Within HSE06+SOC, holes in Ba2WS5 (I4mm, no. 107) is found to have a highest power factor over relaxation time (with a coefficient of at least 100 microvolt per K, 600 K) of 16 ×10¹⁰ W/(m K² s).
Electron carriers in Ba2InSbS5 (Cmc2_1, no. 36) was studied in r²SCAN+SOC, where its highest power factor over relaxation time (300 K) equals 13 ×10¹⁰ W/(m K² s), its highest power factor over relaxation time (600 K) equals 27 ×10¹⁰ W/(m K² s) and its highest power factor over relaxation time (900 K) equals 39 ×10¹⁰ W/(m K² s).
Electron carriers in orthorhombic BaSi2 (Pnma, no. 62) was studied in HSE06+SOC, where its highest power factor over relaxation time (with a coefficient of at least 100 microvolt per K, 300 K) equals 14 ×10¹⁰ W/(m K² s).
Within r²SCAN+SOC, electron carriers in Ba2SrUO6 (P2_1/c, no. 14) (remark: The electrons are so heavy that they may hop rather than move in bands, which the calculation assumes) is found to have a highest power factor over relaxation time (300 K) of 0.32 ×10¹⁰ W/(m K² s), a highest power factor over relaxation time (600 K) of 0.17 ×10¹⁰ W/(m K² s) and a highest power factor over relaxation time (900 K) of 0.12 ×10¹⁰ W/(m K² s).
Within HSE06+SOC, holes in Rb2KRhF6 (Fm-3m, no. 225) (remark: The holes are so heavy that they may hop rather than move in bands, which the calculation assumes) is found to have a highest power factor over relaxation time (300 K) of 1.8 ×10¹⁰ W/(m K² s), a highest power factor over relaxation time (600 K) of 1.2 ×10¹⁰ W/(m K² s) and a highest power factor over relaxation time (900 K) of 1.1 ×10¹⁰ W/(m K² s).
Within r²SCAN+SOC, holes in YBiO4 (I41/a) (remark: The undoped crystal's own electrons and holes change the coefficient by 10 μV/K or more up to 10¹⁸ per cm³ at 900 K, and the second set's often at heavier doping and lower temperature too. Those values hang on the gap, and on giving electrons and holes the same relaxation time. r2SCAN usually makes a gap too narrow. HSE06 gives these bands a gap of 2.52 eV) is found to have a highest power factor over relaxation time (300 K) of 32 ×10¹⁰ W/(m K² s), a highest power factor over relaxation time (600 K) of 37 ×10¹⁰ W/(m K² s) and a highest power factor over relaxation time (900 K) of 36 ×10¹⁰ W/(m K² s).
Within r²SCAN+SOC, holes in ZrSnF6 (Fm-3m, no. 225) is found to have a highest power factor over relaxation time (300 K) of 14 ×10¹⁰ W/(m K² s), a highest power factor over relaxation time (600 K) of 35 ×10¹⁰ W/(m K² s) and a highest power factor over relaxation time (900 K) of 48 ×10¹⁰ W/(m K² s).
Within r²SCAN+SOC, holes in BaTaO2N (P4/mmm, no. 123) (remark: The undoped crystal's own electrons and holes change the coefficient by 10 μV/K or more up to 10¹⁹ per cm³ at 900 K, and the second set's often at heavier doping and lower temperature too. Those values hang on the gap, and on giving electrons and holes the same relaxation time. r2SCAN usually makes a gap too narrow. HSE06 gives these bands a gap of 1.43 eV) is found to have a highest power factor over relaxation time (300 K) of 27 ×10¹⁰ W/(m K² s), a highest power factor over relaxation time (600 K) of 82 ×10¹⁰ W/(m K² s) and a highest power factor over relaxation time (900 K) of 130 ×10¹⁰ W/(m K² s).
Within HSE06+SOC, holes in RbAuO2 (Cmcm, no. 63) is found to have a highest power factor over relaxation time (300 K) of 21 ×10¹⁰ W/(m K² s), a highest power factor over relaxation time (600 K) of 41 ×10¹⁰ W/(m K² s) and a highest power factor over relaxation time (900 K) of 53 ×10¹⁰ W/(m K² s).
Within HSE06+SOC, electrons in SrCa3Hf4O12 (Pm) is found to have a highest power factor over relaxation time (with a coefficient of at least 100 microvolt per K, 300 K) of 5.5 ×10¹⁰ W/(m K² s).
Within r²SCAN+SOC, electron carriers in YO(NO3) (Pcca, no. 54) (remark: The electrons are so heavy that they may hop rather than move in bands, which the calculation assumes) is found to have a highest power factor over relaxation time (300 K) of 7.9 ×10¹⁰ W/(m K² s), a highest power factor over relaxation time (600 K) of 9.7 ×10¹⁰ W/(m K² s) and a highest power factor over relaxation time (900 K) of 9.9 ×10¹⁰ W/(m K² s).
Within r²SCAN+SOC, holes in Ge4Te3S (P2/c, no. 13) (remark: The undoped crystal's own electrons and holes change the coefficient by 10 μV/K or more up to 10¹⁸ per cm³ at 600 K and up to 10¹⁹ at 900 K, and the second set's often at heavier doping and lower temperature too. Those values hang on the gap, and on giving electrons and holes the same relaxation time. r2SCAN usually makes a gap too narrow. HSE06 gives these bands a gap of 0.65 eV) is found to have a highest power factor over relaxation time (with a coefficient of at least 100 microvolt per K, 300 K) of 23 ×10¹⁰ W/(m K² s).